Formula  Symmetry  Case  Functional  Remark  Result
wurtzite aluminium nitride  P6_3mc  complex formed by a titanium-on-aluminum substitution and a sulfur-on-nitrogen substitution, charge +1, spin 1/2, about Cs symmetry, nucleus: Ti with 4 N at 1.91 to 2.38 Å and 1 S at 2.36 Å, part of the defect and with the most spin  DFT-HSE06  -  net unpaired spin inside the atomic Voronoi polyhedron 0.839 electrons; site-projected net spin of s character (PAW sphere) 0.006 electrons; p-orbital spin population in the atom's PAW sphere 0.006 electrons; N_d↑ − N_d↓ in the atom's PAW sphere 0.780 electrons
elemental iron  Im-3m  fully relaxed (112)[11-1] shear deformation  RPBE  not checked against measurements; functionals differ widely for this metal; in PBEsol an instability sets in before the peak  engineering shear strain γ at the ideal shear strength 35 %
Au_2 cluster on 1L-MoSe2  -  minimum-energy surface-parallel geometry  r2SCAN+rVV10  -  shortest Au-Au bond length in the cluster 2.54 Å; d_min to surface Se 2.58 Å; Q_Bader of the cluster -0.08 e; net spin magnetization of the cluster by Hirshfeld partitioning 0.0 μB; E_adh (vs. isolated cluster at its as-adsorbed geometry, positive if bound) 1.20 eV
Ge(111) with a monolayer of H (one on each outermost Ge atom)  -  etch step (*Ge)2Ge(OH)2 + HF(g) → (*Ge)GeF(OH)2 + *GeH (HF breaking the Ge-Ge back bond; once the site has reacted with 1 H2O), computational cell spanning 1.25 nm² in the surface plane  r2SCAN+rVV10  this method missed its lab check on barriers; a higher saddle may lie on the way  activation barrier relative to the adsorbed reactants 1.75 eV; saddle-point energy relative to the separated-reactant asymptote 1.13 eV; E_a (reverse) 1.26 eV
nitrogen interstitial near the heterointerface of an amorphous SiO2 film on amorphous InGaZnO4  -  1.8 Å into the amorphous InGaZnO4 from interface 2, bonded to 1 Ga + 2 O at charge +3, bonded to 1 In + 1 O + 1 Si + 1 Zn at charge -1  HISS  one site in one model; not converged with the cell's size; the same calculation in HSE06 missed its lab check  defect effective U parameter centered on charge state +2 0.70 eV; defect effective U parameter centered on charge state +1 0.19 eV
Al7BN8  Cm  iron-on-aluminum substitution, ordered compound, not a random alloy, Wyckoff site 4b, 4 × N at d_avg = 1.90 Å  DD-RSH-CAM  a charge may not be stable; the carriers may be the host's own; this method missed its lab check  minimum stable charge q_min -2 e
the reaction CCHCHCHC* → CHCHCHC* + C* on Rh(100)  -  -  optB88-vdW//rev-vdW-DF2  the same calculation in rev-vdW-DF2 missed its lab check  E_TS − E_IS, with the adsorbed reactant as initial state 1.26 eV
a-GaZnO (Ga:Zn = 2:1)  -  Ga atom (neighbours O at 1.90, 1.98, 2.00 and 2.04 Å; H at 1.57 Å; nearest metal Ga at 2.89 Å; 1.57 Å from the defect) at interstitial H (charge -1; as H on metal; nearest metals Ga at 1.6 Å, Ga at 2.5 Å, Ga at 2.9 Å, Ga at 3.0 Å and Ga at 3.2 Å)  DFT-r2SCAN  such values missed their lab check; a learned potential made the glass; usually not the lowest form at this charge  NQCC C_Q for Ga-71 -33.4 MHz; electric-field-gradient (EFG) asymmetry η 0.81
amorphous multicomponent oxide with In, Ga and Zn cations in a mole ratio of 10:1:1  -  O atom (bonded to 2 In and 1 Zn; 3.39 Å from the defect) at an O vacancy (charge 0; the missing O was bonded to 3 In and 1 Ga; nearest metals Ga at 1.5 Å, In at 2.2 Å, In at 2.2 Å, In at 2.8 Å and In at 3.6 Å)  DFT-r2SCAN  such values missed their lab check; a learned potential made the glass; the structure isn't a minimum in HSE06; includes a lasting rearrangement of the glass  ¹⁷O quadrupole coupling C_Q (eQV_zz/h) 3.72 MHz; electric-field-gradient (EFG) asymmetry η 0.42
clean Co(0001)  -  Mg atom (bonded to 3 C, and to 3 Co of the surface) of intact adsorbed MgCp2, adsorption density 1.19 nm⁻²  PBEsol ΔSCF on r2SCAN+rVV10 geometries  not checked against measurements; partly dissociated, with a bond stretched by over 18%; at best metastable, as a reacted form is lower  core-level Mg 2p3/2 binding-energy shift (relative to Mg bonded to 10 C in gaseous MgCp2, after adding the adsorbate-free surface's work function) -1.47 eV
non-crystalline In2O3  -  In atom (neighbours O at 2.09, 2.11, 2.21, 2.23, 2.30 and 2.42 Å; nearest metal In at 3.06 Å; 4.39 Å from the defect) at an O vacancy holding one H (charge 0; as H on metal; the missing O was bonded to 4 In; nearest metals In at 2.4 Å, In at 2.5 Å, In at 2.5 Å, In at 2.5 Å and In at 2.6 Å)  DFT-r2SCAN  not checked against measurements; a learned potential made the glass; it may ionize in a larger cell; this method's Ga and In couplings were 30 to 70% too small in two measured radicals; the isotropic part lacks core polarization; this form is never the stable one in HSE06  A_iso(¹¹⁵In) 91.9 MHz; smallest-magnitude principal value of the ¹¹⁵In hyperfine tensor 89.3 MHz; principal ¹¹⁵In hyperfine coupling constant of intermediate magnitude 89.4 MHz; principal hyperfine parameter A_ii of ¹¹⁵In (largest in magnitude) 96.8 MHz
glassy SnO2  -  one triplet O2 molecule, at one cell's bottleneck, in a ring of 5 Sn and 5 O atoms, centred 1.43 Å from the nearest atom of the undisturbed glass, closest contact O to O 2.15 Å  rev-vdW-DF2 on r2SCAN+rVV10 geometries  not checked against measurements; a learned potential made the glass; the search can miss sites where the gas takes an electron or reacts  permeation energy barrier ΔE_perm (top of the easiest pathway through the glass, with the free gas as zero) 2.95 eV; diffusion activation energy E_D (maximum along the most favourable pathway through the glass, measured from the most stable site) 2.20 eV
A-type lanthanum sesquioxide  -  zinc-on-lanthanum substitution, charge -2, spin 1/2, about Cs symmetry, nucleus: La with 7 O at 2.38 to 2.74 Å, 5.51 Å from the atom with the most spin, mean of 2 alike  DFT-HSE06  this charge is never the stable one; the isotropic part lacks core polarization  ¹³⁹La A-tensor principal component (smallest in magnitude) 23.0 MHz; ¹³⁹La A-tensor principal component (intermediate in magnitude) 23.6 MHz; largest-magnitude principal value of the ¹³⁹La hyperfine tensor 26.6 MHz
Sn replacing Si at the coincidence-lattice interface between Si-terminated CoSi2(111) and β-Si3N4(0001)  -  solute substitution for Si at a distance of 2.3 Å from the interface plane, one solute per 0.49 nm², 4:1 surface-cell coincidence, 0° rotation, strain on Si3N4 -1.2% and -1.2%  DFT-r2SCAN  not checked against measurements; an idealized interface, with no sites tried inside the Si3N4; depends on the coverage, as the cell is narrow  bulk-to-segregation-site energy difference for the solute, substitutional in bulk CoSi2 as reference (negative = exothermic segregation) 0.05 eV
Al-O bond breaking by F⁻(aq) in Al2O3 modeled as an AlF2(H2O)-OAl(OH)2(H2O) cluster  -  extra explicit waters: 3, etchant: 1 M, path: new group binds to the metal first  PBE0-D3(BJ)/SMD//B3LYP-D4  this method missed its lab check; includes the metal's uptake of water; the metal may hold too few waters; forms with a further bridge, which can be much lower, were left out  G(reactant complex) − G(separated reactants) at 25 °C -18.0 kJ/mol
zinc-blende ZnS  -  interstitial hydrogen atom, charge +1, atom: S with 1 H at 1.35 Å and 3 Zn at 2.40 to 2.41 Å, 1.3 Å from the defect  PBEsol ΔSCF on r2SCAN geometries  such values missed their lab check, which had only other elements  binding-energy shift of the S 2p photoemission peak from its position in the defect-free material 1.49 eV
diamond cubic Si  Fd-3m  Pt on Si's site next to Sb on Si's site, net spin 1 μB at charge 0 and 0 μB at charge -1  DD-r2SCAN  the spin is unsure; the carrier changes its orbital on the way; such barriers missed their lab check, and real ones can be far lower  Marcus-theory energy barrier to electron capture, initial charge 0 0.00 eV; Marcus hole-capture barrier, q = -1 0.81 eV
interstitially incorporated H in amorphous In–Ga–Sn–Zn–O (atomic ratio In:Ga:Sn:Zn = 2:1:1:2)  -  -  DFT-r2SCAN  a learned potential made the glass; not checked against measurements; the RPA puts such levels lower in energy  site-to-site standard deviation of the charge transition level ε(+1/-1) with the -1 state restricted to the hydride 0.16 eV
NO* on hfac-precovered Ir(111) (1.9 hfac/nm²)  -  1.61 nm² cell, hfac: hexafluoroacetylacetonate  RPBE//rev-vdW-DF2  the same calculation in rev-vdW-DF2 missed its lab check on clean surfaces  adsorption energy E_ads (negative = bound) -1.34 eV
TiN(111) with a complete O monolayer in place of the next N and H on 33% of the O sites  -  reaction O-H* + SiH3(NiPr2) → O-SiH3* + HNiPr2 (first ligand exchange), cell cross-section 0.93 nm² parallel to the surface  rev-vdW-DF2//r2SCAN+rVV10  r2SCAN+rVV10 missed its lab check on barriers  activation barrier relative to the adsorbed state 0.45 eV; ΔE_TS with reactants at infinite separation as reference -0.43 eV; reverse activation energy from an intermediate 0.72 eV; overall activation energy, largest rise from any state to a later one, with desorption included 0.52 eV
interstitial H near the interfaces of the Hf0.5Zr0.5O2/SiO2/Si(001) structure  -  0.7 Å into amorphous SiO2 from interface 2, the first SiO2/Hf0.5Zr0.5O2 interface, bonded to 1 O at charge +1 and to 1 Hf at charge -1  DFT-HSE06  one site in one model; one charge is only metastable; the H stays a proton, with its electrons on the stack's own atoms; its depth differs with its charge; this method missed its lab check; includes rebonding  configuration coordinate displacement ΔQ for the 0/-1 transition 15.6 amu^½ Å
ordered Ga0.25Al0.75P  P-43m  lead-on-aluminum substitution, chemically ordered alloy  DFT-HSE06  a lower state may be missing; this method missed its lab check on levels  photoluminescence linewidth at 300 K for recombination of a valence-band hole with the defect in charge state 0 0.30 eV
gas-phase dissociative electron attachment e⁻ + PdCp(NH2) → Pd(NH2) + Cp⁻  -  -  CCSD(T)//ωB97X-D3(BJ)  not checked against measurements; some of this molecule's thresholds have a large triples correction  E_th (thermochemical, 0 K) 0.80 eV
oxidation in aqueous solution of the Si-Si bond in SiF2-Si on an edge of a ten-silicon-atom cage capped with H, mimicking a (100) face, by H2O2 together with HF  -  microsolvated by 3 additional waters, 1 M etchant with its components preassociated, oxidation via a stepwise route  LC-ωPBE-D3(BJ)/SMD//B3LYP-D4  this method missed its lab check; the change with temperature is unreliable  log10 of the Eyring rate constant per bond (s⁻¹) at 80 °C and 1 M preassociated etchant 0.5